First-principles data

rhombohedral HfNb3O6 (R-3); r²SCAN; rms displacement along one axis at 298 K (Hf): 0.056 Å; rms displacement along one axis at 298 K (Nb): 0.054 Å; rms displacement along one axis at 298 K (O): 0.074 Å
Sr3Al2P4 (Pnnm); r2SCAN+rVV10; highest phonon frequency: 442 cm-1; highest longitudinal phonon frequency at gamma: 442 cm-1; mean phonon frequency: 214 cm-1; Debye temperature of the mean phonon frequency: 411 K; widest phonon gap: 0 cm-1; zero point energy: 39.8 meV/atom
orthorhombic Sr6Fe(CN2)2N3 (P21212); r2SCAN and PBEsol+U; largest longitudinal e: 0.41 C/m²; largest longitudinal d: 8.0 pC/N; largest shear d: 18.9 pC/N; size of hydrostatic d: 0.0 pC/N; largest longitudinal g: 57.1 mV m/N; largest thickness coupling k2: 1.2 %
Rb2PbPuSe4 (P2/m); r2SCAN+rVV10; vibrational free energy (50 K): 17 meV/atom; vibrational free energy (100 K): 9 meV/atom; vibrational free energy (200 K): -22 meV/atom; vibrational free energy (298 K): -65 meV/atom; vibrational free energy (600 K): -240 meV/atom; vibrational free energy (1000 K): -532 meV/atom
tetragonal CaAu2O4 (I41/a); r²SCAN; electron Frohlich coupling: 2.03; electron polaron binding: 95 meV; electron polaron mass: 4.3 m_e; mean longitudinal polar phonon: 46 meV
Zn2SiTe4 (I-42m), at 300 K; r2SCAN+rVV10; median free path (heat carriers): 110 nm; median speed (heat carriers): 1.8 km/s; median lifetime (heat carriers): 52 ps
trigonal AlSiAsS (P3m1), T/K = 300; r2SCAN+rVV10; cubic forces at classical thermal displacements percent of harmonic: 16; four phonon percent of heat carrying phonons scattering: 7; tunnelling percent of conductivity: 0.00
cubic MgCd7Te8 (F-43m), hole-type charge carriers; r2SCAN + spin-orbit coupling; Seebeck coefficient at 900 K (doping 1e+18 per cm³): 629 μV/K; Seebeck coefficient at 900 K (doping 1e+19 per cm³): 433 μV/K; Seebeck coefficient at 900 K (doping 1e+20 per cm³): 241 μV/K; Seebeck coefficient at 900 K (doping 1e+21 per cm³): 87 μV/K
trigonal SrAl2Si2O8 (P-3c1), mobile electrons; r2SCAN + spin-orbit coupling; Seebeck coefficient at 300 K (doping 1e+18 per cm³): -398 μV/K; Seebeck coefficient at 300 K (doping 1e+19 per cm³): -208 μV/K; Seebeck coefficient at 300 K (doping 1e+20 per cm³): -70 μV/K
orthorhombic RbSm2CuSe4 (Cmcm); r2SCAN+rVV10 (remark: without LO-TO splitting); highest zone-center phonon frequency: 209 cm-1
orthorhombic TaFeP (Pnma); r²SCAN; resistivity at 300 K (a): 58 μΩ cm; resistivity at 300 K (b): 38 μΩ cm; resistivity at 300 K (c): 49 μΩ cm
trigonal BaCa2P2 (P-3m1); r2SCAN and r2SCAN+rVV10; highest polar longitudinal frequency: 324 cm-1
monoclinic InSbS (Cm); r2SCAN + spin-orbit coupling (remark: The undoped crystal's own electrons and holes change the coefficient by 10 μV/K or more up to 10¹⁸ per cm³ at 900 K, and the second set's often at heavier doping and lower temperature too. Those values hang on the gap, and on giving electrons and holes the same relaxation time. r2SCAN usually makes a gap too narrow. HSE06 gives these bands a gap of 1.22 eV); undoped Seebeck coefficient with scattering by density of states (600 K): -681 μV/K; undoped Seebeck coefficient with scattering by density of states (900 K): -426 μV/K
GaAlSe3 (Cmc21); r2SCAN+rVV10 and r2SCAN; elastic constant (C44): 5.0 GPa; elastic constant (C55): 36.7 GPa; elastic constant (C66): 15.6 GPa
hexagonal SrAgBi (P63/mmc); r2SCAN+rVV10 (remark: has imaginary modes; without LO-TO splitting); highest zone-center phonon frequency: 142 cm-1
hexagonal LiMg2RuH7 (P63/mmc); r²SCAN (remark: has imaginary modes; without LO-TO splitting); highest zone-center phonon frequency: 1973 cm-1
1T-VCl2; r2SCAN+U+rVV10; highest phonon frequency: 332 cm-1; mean phonon frequency: 205 cm-1; Debye temperature of the mean phonon frequency: 392 K; widest phonon gap: 12 cm-1; zero point energy: 38.0 meV/atom; isochoric specific heat at 298 K: 0.561 J/(g K)
monoclinic Ba2Ni2ClF7 (P21/m), T/K = 300; r2SCAN+U; lattice thermal conductivity (a): 1.3 W/(m K); lattice thermal conductivity (b): 2.1 W/(m K); lattice thermal conductivity (c): 1.5 W/(m K)
cubic Si7C (P-43m), mobile electrons; HSE06 + spin-orbit coupling; Seebeck coefficient at 900 K (doping 1e+18 per cm³): 16 μV/K; Seebeck coefficient at 900 K (doping 1e+19 per cm³): -76 μV/K; Seebeck coefficient at 900 K (doping 1e+20 per cm³): -125 μV/K
NaFeF3 (Cmcm); r2SCAN+U; highest phonon frequency: 515 cm-1; highest longitudinal phonon frequency at gamma: 515 cm-1; mean phonon frequency: 238 cm-1; Debye temperature of the mean phonon frequency: 456 K; widest phonon gap: 0 cm-1; zero point energy: 44.2 meV/atom
orthorhombic In2S3 (Cmc21), mobile electrons; HSE06 + spin-orbit coupling; highest power factor over relaxation time (300 K): 1.7 ×10¹⁰ W/(m K² s); highest power factor over relaxation time (600 K): 4.6 ×10¹⁰ W/(m K² s); highest power factor over relaxation time (900 K): 7.7 ×10¹⁰ W/(m K² s)
fluorite-type YbH2; r²SCAN; states at Fermi level with spin-orbit coupling: 1.55 per eV per atom
rhombohedral FeCrO3 (R-3); r2SCAN+U and HSE06; strongest infrared line: 473 cm-1; strongest infrared line's intensity: 1954 km/mol; total infrared intensity: 4552 km/mol; highest polar longitudinal frequency: 702 cm-1
triclinic Ge4Se3S (P-1); r2SCAN+rVV10 and r2SCAN; mean longitudinal polar phonon: 28 meV